{"compound": "perovskite SrTiO3 with 3 Ba for Sr in 4 formula units", "system": "lowest arrangement found, (001) film at -3% biaxial strain, space group P4mm, pseudocubic axes a ≤ b", "method": "r²SCAN+rVV10", "remark": "this method missed its lab check; for one orientation of the dopants; the cell is polar, so this may be a frozen ferroelectric's response; r2SCAN+rVV10 missed a lab check of how strain shifts anatase's soft mode; omits the quantum motion that keeps real SrTiO3 non-polar", "soft phonon frequency for polarization along a [cm^-1]": 182, "polar soft-mode frequency ω_SM along b [cm^-1]": 182, "ω_soft (E ∥ c) [cm^-1]": 173, "relative weight of the soft mode in the phonon part of the permittivity (E ∥ a)": 0.44, "fraction of the b-axis ionic permittivity due to the soft mode": 0.44, "Δε_soft/ε_ion along c": 0.43}
{"compound": "rutile-type TiO2 with 1 substitutional Sr on the Ti sublattice and 1 vacancy on the O sublattice per 16-formula-unit cell", "system": "minimum-energy configuration among those examined, no residual stress, sp. gr. Cm, rutile parent-cell axes (a ≤ b)", "method": "r²SCAN+rVV10", "remark": "this method missed its lab check; the rutile cell is partly reconstructed; the rutile cell can't hold a distortion that may lower it; the cell is polar, so this may be a frozen ferroelectric's response; undoped rutile TiO2 comes out much too soft", "soft phonon frequency for polarization along a [cm^-1]": 68, "polar soft-mode frequency ω_SM along b [cm^-1]": 68, "ω_soft (E ∥ c) [cm^-1]": 67, "relative weight of the soft mode in the phonon part of the permittivity (E ∥ a)": 0.20, "fraction of the b-axis ionic permittivity due to the soft mode": 0.20, "Δε_soft/ε_ion along c": 0.42}
{"compound": "perovskite SrTiO3 with 1 Ti replaced by Hf in a supercell of 4 formula units", "system": "(110)-oriented film under +2% biaxial strain, space group P1, pseudocubic setting with a ≤ b", "method": "r²SCAN+rVV10", "remark": "this method missed its lab check; for one orientation of the dopants; the cell is polar, so this may be a frozen ferroelectric's response; r2SCAN+rVV10 missed a lab check of how strain shifts anatase's soft mode; omits the quantum motion that keeps real SrTiO3 non-polar", "soft phonon frequency for polarization along a [cm^-1]": 160, "polar soft-mode frequency ω_SM along b [cm^-1]": 43, "ω_soft (E ∥ c) [cm^-1]": 160, "relative weight of the soft mode in the phonon part of the permittivity (E ∥ a)": 0.12, "fraction of the b-axis ionic permittivity due to the soft mode": 0.18, "Δε_soft/ε_ion along c": 0.17}
{"compound": "perovskite-structured GdScO3", "system": "(001)-oriented film under -1% biaxial strain, space group P21/m, pseudocubic setting with a ≤ b", "method": "LDA", "remark": "the same calculation in r2SCAN+rVV10 missed its lab check; r2SCAN+rVV10 missed a lab check of how strain shifts anatase's soft mode", "soft phonon frequency for polarization along a [cm^-1]": 176, "polar soft-mode frequency ω_SM along b [cm^-1]": 136, "ω_soft (E ∥ c) [cm^-1]": 176, "relative weight of the soft mode in the phonon part of the permittivity (E ∥ a)": 0.24, "fraction of the b-axis ionic permittivity due to the soft mode": 0.55, "Δε_soft/ε_ion along c": 0.31}
{"compound": "SrTiO3 perovskite (1 Zn_Ti + 1 O vacancy per 8 f.u.)", "system": "lowest-energy ordering sampled, stress-free Pm structure, pseudocubic axes labeled so that a ≤ b ≤ c", "method": "LDA", "remark": "the same calculation in r2SCAN+rVV10 missed its lab check; the cell is polar, so this may be a frozen ferroelectric's response; omits the quantum motion that keeps real SrTiO3 non-polar", "soft phonon frequency for polarization along a [cm^-1]": 102, "polar soft-mode frequency ω_SM along b [cm^-1]": 90, "ω_soft (E ∥ c) [cm^-1]": 89, "relative weight of the soft mode in the phonon part of the permittivity (E ∥ a)": 0.26, "fraction of the b-axis ionic permittivity due to the soft mode": 0.16, "Δε_soft/ε_ion along c": 0.53}
{"compound": "perovskite SrTiO3", "system": "(111) film at -2% biaxial strain, space group P-1, pseudocubic axes a ≤ b ≤ c", "method": "GGA-PBEsol", "remark": "the same calculation in r2SCAN+rVV10 missed its lab check; r2SCAN+rVV10 missed a lab check of how strain shifts anatase's soft mode; omits the quantum motion that keeps real SrTiO3 non-polar", "soft phonon frequency for polarization along a [cm^-1]": 52, "polar soft-mode frequency ω_SM along b [cm^-1]": 52, "ω_soft (E ∥ c) [cm^-1]": 52, "relative weight of the soft mode in the phonon part of the permittivity (E ∥ a)": 0.77, "fraction of the b-axis ionic permittivity due to the soft mode": 0.67, "Δε_soft/ε_ion along c": 0.17}
{"compound": "rutile-type TiO2 with 2 substitutional Al on the Ti sublattice and 1 vacancy on the O sublattice per 8-formula-unit cell", "system": "coherent (110) epitaxy on IrO2, most stable of the configurations tested, Cm, axes in the ideal rutile setting with a ≤ b", "method": "LDA", "remark": "the same calculation in r2SCAN+rVV10 missed its lab check; the cell is polar, so this may be a frozen ferroelectric's response; r2SCAN+rVV10 missed a lab check of how strain shifts anatase's soft mode; undoped rutile TiO2 comes out much too soft", "soft phonon frequency for polarization along a [cm^-1]": 49, "polar soft-mode frequency ω_SM along b [cm^-1]": 49, "ω_soft (E ∥ c) [cm^-1]": 181, "relative weight of the soft mode in the phonon part of the permittivity (E ∥ a)": 0.11, "fraction of the b-axis ionic permittivity due to the soft mode": 0.11, "Δε_soft/ε_ion along c": 0.40}
{"compound": "Ruddlesden-Popper Sr2TiO4", "system": "stress-free, space group I4/mmm, the ideal Ruddlesden-Popper cell's axes a ≤ b", "method": "LDA", "remark": "the same calculation in r2SCAN+rVV10 missed its lab check", "soft phonon frequency for polarization along a [cm^-1]": 138, "polar soft-mode frequency ω_SM along b [cm^-1]": 138, "ω_soft (E ∥ c) [cm^-1]": 224, "relative weight of the soft mode in the phonon part of the permittivity (E ∥ a)": 0.72, "fraction of the b-axis ionic permittivity due to the soft mode": 0.72, "Δε_soft/ε_ion along c": 0.31}
{"compound": "anatase polymorph of TiO2 doped substitutionally with 1 Be (for Ti) and interstitially with 2 H per 16 formula units", "system": "most stable configuration found, fully relaxed cell, P1 symmetry, ideal anatase axes with a ≤ b", "method": "GGA-PBEsol", "remark": "the same calculation in r2SCAN+rVV10 missed its lab check", "soft phonon frequency for polarization along a [cm^-1]": 227, "polar soft-mode frequency ω_SM along b [cm^-1]": 203, "ω_soft (E ∥ c) [cm^-1]": 317, "relative weight of the soft mode in the phonon part of the permittivity (E ∥ a)": 0.16, "fraction of the b-axis ionic permittivity due to the soft mode": 0.12, "Δε_soft/ε_ion along c": 0.15}
{"compound": "anatase polymorph of TiO2", "system": "(100) film at -1% biaxial strain, space group Imma, the ideal anatase cell's axes", "method": "LDA", "remark": "the same calculation in r2SCAN+rVV10 missed its lab check; r2SCAN+rVV10 missed a lab check of how strain shifts anatase's soft mode", "soft phonon frequency for polarization along a [cm^-1]": 218, "polar soft-mode frequency ω_SM along b [cm^-1]": 260, "ω_soft (E ∥ c) [cm^-1]": 357, "relative weight of the soft mode in the phonon part of the permittivity (E ∥ a)": 0.80, "fraction of the b-axis ionic permittivity due to the soft mode": 0.68, "Δε_soft/ε_ion along c": 1}
{"compound": "perovskite SrTiO3 with 1 Ga for Ti and 1 Ta for Ti in 8 formula units", "system": "lowest arrangement found, stress-free, space group R3, pseudocubic axes a ≤ b ≤ c", "method": "r²SCAN+rVV10", "remark": "this method missed its lab check; functionals disagree on whether it's polar; the cell is polar, so this may be a frozen ferroelectric's response; omits the quantum motion that keeps real SrTiO3 non-polar", "soft phonon frequency for polarization along a [cm^-1]": 52, "polar soft-mode frequency ω_SM along b [cm^-1]": 52, "ω_soft (E ∥ c) [cm^-1]": 52, "relative weight of the soft mode in the phonon part of the permittivity (E ∥ a)": 0.14, "fraction of the b-axis ionic permittivity due to the soft mode": 0.14, "Δε_soft/ε_ion along c": 0.14}
{"compound": "rutile TiO2 with 1 Ca for Ti and 2 interstitial H in 16 formula units", "system": "lowest arrangement found, stress-free, space group P1, the ideal rutile cell's axes a ≤ b", "method": "LDA", "remark": "the same calculation in r2SCAN+rVV10 missed its lab check; the rutile cell can't hold a distortion that may lower it; undoped rutile TiO2 comes out much too soft", "soft phonon frequency for polarization along a [cm^-1]": 168, "polar soft-mode frequency ω_SM along b [cm^-1]": 169, "ω_soft (E ∥ c) [cm^-1]": 151, "relative weight of the soft mode in the phonon part of the permittivity (E ∥ a)": 0.37, "fraction of the b-axis ionic permittivity due to the soft mode": 0.35, "Δε_soft/ε_ion along c": 0.40}
{"compound": "rutile TiO2 with 4 Ti replaced by Ta, plus 1 Ti vacancy, per 16 formula units", "system": "most stable configuration found, cell and ions fully relaxed, C2 symmetry, ideal rutile axes (a ≤ b)", "method": "GGA-PBEsol", "remark": "the same calculation in r2SCAN+rVV10 missed its lab check; the rutile cell can't hold a distortion that may lower it; functionals disagree on whether it's polar; the cell is polar, so this may be a frozen ferroelectric's response; undoped rutile TiO2 comes out much too soft", "soft phonon frequency for polarization along a [cm^-1]": 56, "polar soft-mode frequency ω_SM along b [cm^-1]": 56, "ω_soft (E ∥ c) [cm^-1]": 63, "relative weight of the soft mode in the phonon part of the permittivity (E ∥ a)": 0.18, "fraction of the b-axis ionic permittivity due to the soft mode": 0.18, "Δε_soft/ε_ion along c": 0.25}
{"compound": "zinc- and tantalum-doped TiO2 anatase (2 Zn and 4 Ta in place of titanium in 12 formula units)", "system": "most stable ordering identified (P-1), optimized at zero stress, undistorted anatase axes labeled so that a ≤ b", "method": "r²SCAN+rVV10", "remark": "this method missed its lab check", "soft phonon frequency for polarization along a [cm^-1]": 116, "polar soft-mode frequency ω_SM along b [cm^-1]": 236, "ω_soft (E ∥ c) [cm^-1]": 338, "relative weight of the soft mode in the phonon part of the permittivity (E ∥ a)": 0.10, "fraction of the b-axis ionic permittivity due to the soft mode": 0.40, "Δε_soft/ε_ion along c": 0.18}
{"compound": "(P, N) co-doped rutile TiO2 with 2 P replacing Ti and 2 N replacing O in 8 formula units", "system": "most stable configuration found, cell and ions fully relaxed, C2 symmetry, ideal rutile axes (a ≤ b)", "method": "LDA", "remark": "the same calculation in r2SCAN+rVV10 missed its lab check; the rutile cell is partly reconstructed; the cell is polar, so this may be a frozen ferroelectric's response; undoped rutile TiO2 comes out much too soft", "soft phonon frequency for polarization along a [cm^-1]": 128, "polar soft-mode frequency ω_SM along b [cm^-1]": 128, "ω_soft (E ∥ c) [cm^-1]": 138, "relative weight of the soft mode in the phonon part of the permittivity (E ∥ a)": 0.19, "fraction of the b-axis ionic permittivity due to the soft mode": 0.19, "Δε_soft/ε_ion along c": 0.27}
{"compound": "perovskite-structured SrZrO3", "system": "(001)-oriented film under 0% biaxial strain, Pnma phase, pseudocubic axes with a ≤ b", "method": "GGA-PBEsol", "remark": "the same calculation in r2SCAN+rVV10 missed its lab check; r2SCAN+rVV10 missed a lab check of how strain shifts anatase's soft mode", "soft phonon frequency for polarization along a [cm^-1]": 142, "polar soft-mode frequency ω_SM along b [cm^-1]": 104, "ω_soft (E ∥ c) [cm^-1]": 142, "relative weight of the soft mode in the phonon part of the permittivity (E ∥ a)": 0.14, "fraction of the b-axis ionic permittivity due to the soft mode": 0.25, "Δε_soft/ε_ion along c": 0.13}